Computed values

fluorinated monoclinic HfO2(001), with 7.6 bridging F per nm², surface Hf atom (bonded to 4 O and 2 F, and to Cl of the adsorbate; 1.0 Å below the adsorbate-free surface's top heavy atom; Hf-O 2.02 to 2.24 Å, Hf-F 2.08 to 2.11 Å, Hf-adsorbate Cl 2.75 Å) beside intact adsorbed AlCl3, coverage 0.95 per nm²
functional: r²SCAN ΔSCF on r²SCAN+rVV10 geometries
remark: its lab check passed, but had no case like this; one of several forms of this termination; the surface is metastable, as it has a lower form; less sure for a transition metal in a compound
Hf 4f7/2 BE shift from the substrate signal: 0.64 eV
Hf 4f7/2 initial-state shift vs. the substrate line: 0.45 eV
relaxation contribution to the Hf 4f7/2 chemical shift with respect to the substrate peak: 0.19 eV